HSE06 gives Re substituting for W in wolframite-type MgWO4 [P2/c] (1 in 4) a unit-cell edge length a of 4.695 Å, a b lattice parameter of 5.683 Å, a lattice constant c of 4.908 Å, a ⟨d⟩ from the doped site to its 6 NNs of 1.925 Å and a per-atom volume change ΔV/V0 of -0.146 %. r2SCAN+D3(BJ) gives SbTe [P-3m1] a unit-cell edge length a of 4.299 Å and a lattice constant c of 24.11 Å. As measured, SbTe (P-3m1) has a = 4.26, c = 23.9 Å (BiSe type). r2SCAN gives YCuBC [P4/nmm] a unit-cell edge length a of 3.573 Å and a lattice constant c of 7.891 Å. r2SCAN gives TaPd7 [C2/m] a unit-cell edge length a of 5.584 Å, a b lattice parameter of 5.582 Å and a lattice constant c of 8.233 Å. r2SCAN+D3(BJ) gives Cl substituting for S (site 3 of 7) in TaW3S7Te [P1] (1 in 14) a unit-cell edge length a of 3.250 Å, a b lattice parameter of 5.610 Å, a lattice constant c of 13.03 Å, a ⟨d⟩ from the doped site to its 3 NNs of 2.496 Å and a per-atom volume change ΔV/V0 of 0.051 %. HSE06 predicts that Au substituting for Si in Mg2SiO4 [Cmc21] (1 in 10) has a unit-cell edge length a of 2.797 Å, a b lattice parameter of 9.441 Å, a lattice constant c of 9.394 Å, a ⟨d⟩ from the doped site to its 6 NNs of 2.058 Å and a per-atom volume change ΔV/V0 of 2.503 %. r2SCAN gives La3In2 [Immm] a unit-cell edge length a of 5.324 Å, a b lattice parameter of 7.433 Å, a lattice constant c of 8.144 Å, a D_calc of 6.661 g/cc, a mean nearest-neighbor separation of 3.137 Å and a shortest interatomic distance of 2.961 Å. r2SCAN predicts that Re substituting for Al (6-fold site) in Cu2Al3 [P-3m1] (1 in 18) has a unit-cell edge length a of 4.117 Å, a lattice constant c of 4.979 Å, a ⟨d⟩ from the doped site to its 6 NNs of 2.646 Å and a per-atom volume change ΔV/V0 of 0.479 %. r2SCAN predicts that Sb substituting for Zr in AlB2-type ZrB2 (12.5% Sb) has a unit-cell edge length a of 3.159 Å, a lattice constant c of 3.645 Å, a ⟨d⟩ from the doped site to its 12 NNs of 2.632 Å and a per-atom volume change ΔV/V0 of 2.082 %. r2SCAN predicts that SrMg4In8 [C2/m] has a unit-cell edge length a of 11.99 Å, a b lattice parameter of 10.23 Å and a lattice constant c of 6.257 Å. HSE06 gives ordered Hg0.25Zn0.75S0.25Se0.75 [P1] a unit-cell edge length a of 4.049 Å, a b lattice parameter of 7.038 Å and a lattice constant c of 7.062 Å. PBEsol gives As substituting for S in Hg3STe2 [I-4m2] (1 in 5) a unit-cell edge length a of 4.467 Å, a lattice constant c of 18.97 Å, a ⟨d⟩ from the doped site to its 4 NNs of 2.590 Å and a per-atom volume change ΔV/V0 of 0.220 %.